First-principles data

* tetragonal CaMgRu2Ge2 (P4mm): DFT (r2SCAN) shortest Ru–Ge distance 2.43 Å, shortest Mg–Ru distance 2.84 Å, shortest Ca–Ru distance 3.00 Å
* monoclinic Rb2BaNpS4 (P2/m): r2SCAN+rVV10 formation energy from the elements -1.87 eV/atom
* tetragonal La2RuRh3As4 (P-4m2): DFT (r2SCAN) perceptual lightness L* 74, CIELAB red-green coordinate a* 2, CIE b* 6, metric chroma C*_ab 6
* guyanaite (CrO(OH)) (Pmn21): r2SCAN+U hole effective mass along the b axis 3.3 m0, m*_h,∥c 4.4 m0, hole eff. mass (a direction) 5.6 m0